GaN, Si-N pair (Si_Ga–N_i), charge +1, Cs symmetry, local vibrational mode: the 2nd highest of 11, shared by the defect's N and Si by PBEsol at r2SCAN's lattice → wave number within the harmonic approximation 850 cm⁻¹
a free-standing (010) film of 6 cation layers cut from polar orthorhombic (Pca21) ZrO2, polar axis c, 2×1 cell, bare, doped with 1 Sr for Zr and 1 O vacancy per 54 Å² cell, dopants in the middle layers by r2SCAN+rVV10 (remark: not checked against measurements; includes a rearrangement of a face) → solution energy relative to rock-salt SrO and monoclinic ZrO2 -0.214 eV per Sr, magnitude of the doping-induced change in the vacuum-level step 1.19 eV
lone Hf adatom at a square-microfaceted A step on Ni(111) by transition-state theory on r2SCAN+rVV10 with RPBE's prefactor (remark: this method missed its lab check on barriers; only a scale, as the barrier is under 3 kT) → on-terrace surface-diffusion hopping rate per path at 25 °C 9.7e+10 s⁻¹, on-terrace surface-diffusion hopping rate per path at 100 °C 1.7e+11 s⁻¹, on-terrace surface-diffusion hopping rate per path at 250 °C 3.3e+11 s⁻¹, on-terrace surface-diffusion hopping rate per path at 400 °C 4.7e+11 s⁻¹
an extra La atom in amorphous Ni50Zr50, relaxed from the largest voids, mean over sites by r²SCAN (remark: not checked against measurements; a learned potential made the glass) → dissolution energy relative to bulk La 1.10 eV
aminated monoclinic HfO2(001) slab with 3.8 NH2 and 3.8 OH per nm², both in bridge sites, O atom (bonded to C, and to Hf of the surface; accepting an H bond from N) of intact adsorbed HCOOH, at a coverage of 0.95/nm² by r2SCAN on r2SCAN+rVV10 geometries (remark: the surface is metastable, as it has a lower form; at best metastable, as a reacted form is lower) → atoms-in-molecules (AIM) charge on O in the ground state -1.23 e
ZrSi2 [Cmcm], Hf on Zr's site by RPBE on r2SCAN geometries (remark: not checked against measurements) → dissolution energy of Hf with elemental bulk Hf and Zr as reference states 0.31 eV
Cu6Sn5 [C2/c], η′-phase structure, axes b < c < a, β = 98°, in shear on (110) along [1-10], other stresses relaxed by r²SCAN → relative change in shear-plane spacing at 1.4% shear strain 0.0 %, relative change in shear-plane spacing at 3.5% shear strain 0.1 %, relative change in shear-plane spacing at 7% shear strain 0.4 %, relative change in shear-plane spacing at 10.5% shear strain 0.8 %, relative change in shear-plane spacing at 14% shear strain 1.3 %, relative change in shear-plane spacing at 17.5% shear strain 1.9 %
a-Ga-Zn-O (cation ratio Ga:Zn = 1:1), Zn atom (bonded to 4 O; 3.58 Å from the defect) at interstitial H (charge -1; as H on metal; nearest metals Zn at 1.6 Å, Zn at 1.8 Å, Ga at 2.8 Å, Zn at 2.9 Å and Zn at 2.9 Å) by r²SCAN (remark: such values missed their lab check; a learned potential made the glass; usually not the lowest form at this charge) → C_Q(⁶⁷Zn) -27.0 MHz, asymmetry parameter η of the electric field gradient tensor 0.37
unpassivated (110) face of rutile-structured GeO2, ordered monolayer of the sulfonic acid C10H5F17O3S (R-SO3H → RSO3* + H*, R = 1H,1H,2H,2H-perfluorodecyl, H* on a surface anion), 2-molecule cell, 3.74 molecules/nm² by rev-vdW-DF2 (remark: this kind of calculation missed its lab check; sensitive to the slab's thickness; such tilts were far too large) → average chain tilt angle with respect to the surface normal 17 degrees
ZnS in the layered hexagonal phase, with the layers constrained to be flat, relaxed lattice, no epitaxial constraint by RPA@r2SCAN on r2SCAN+rVV10 geometries (remark: not checked against measurements) → energy relative to the wurtzite phase 323.7 meV per formula unit
N_Si near the SiO2/Si(001) interface, depth 2.9 Å in Si (interface 2), site coordinated by 4 Si by HSE06 (remark: one site in one model; shallow levels aren't counted) → preferred charge state for a Fermi level at the Si valence-band edge 1 e, thermodynamically stable charge state for E_F at the Si CBM -1 e
alpha-Al2O3 [R-3c], Mg on Al's site next to Zr on Al's site, charge +1, spin 1/2, about C1 symmetry, nucleus: O with 4 Al at 1.89 to 2.07 Å, 2.37 Å from the atom with the most spin by r2SCAN on HSE06 geometries (remark: in a test radical the isotropic part was over 25% off the all-electron value) → isotropic part of the ¹⁷O hyperfine tensor -47.4 MHz, ¹⁷O anisotropic hfi parameter (A∥ − a)/2 -48.1 MHz
tetragonal SnO2 (P42/mnm) doped with 5.7×10²⁰ cm⁻³ Br (1.04% of the O sites), ordered neutral dopants, lattice constants fixed at pristine r2SCAN values, dopant site symmetry mm2, SOC neglected by TASK on r2SCAN geometries (remark: not checked against measurements; another form is close in energy, and other methods may prefer it) → Fermi level position above the CBM 0.818 eV
orthorhombic (Pca2_1) Hf0.5Zr0.5O2(001) ferroelectric capacitor with Mo(110) electrodes at zero bias, 8 cation planes thick, ordered alloy, bcc Mo strained to fit the film, abrupt single-domain model, polarization relative to cubic fluorite, Pt replacing the metal in the top electrode's first plane by r2SCAN+rVV10 (remark: not checked against measurements; an electrode reconstructed; such voltages were far off in lab checks, mostly with the wrong sign) → built-in voltage V_bi (top minus bottom electron barrier, D = 0) 0.98 V
reaction Ru(acac)2(CO)2* → Ru(acac)2(CO)* + CO* on Ru(10-15), acac: acetylacetonate by harmonic transition-state theory on RPBE//rev-vdW-DF2 (remark: no saddle, as the path falls straight to the products) → log10(k_1/s⁻¹), forward step, T = 200 °C 13.0, log10(k_1/s⁻¹), forward step, T = 300 °C 13.1, log10(k_1/s⁻¹), forward step, T = 400 °C 13.0, log₁₀(k_−1/s⁻¹), reverse step, per site with θ = 1 for each reacting adsorbate, T = 300 °C -3.8, common logarithm of the reaction probability per molecule striking the surface from the gas at 300 °C -5.2
O2 adsorbed on Ir(211) precovered with 9.1 O per nm², 1.09 nm² cell by rev-vdW-DF2 (remark: this method missed its lab check on clean surfaces; the layer rearranges into a higher form than its reference, and a lower one may exist; it may split as it lands; the layer has a lower arrangement that the search missed; the search may have missed a lower arrangement of the layer) → coverage-induced change in adsorption energy from the clean surface (positive if weaker) 1.49 eV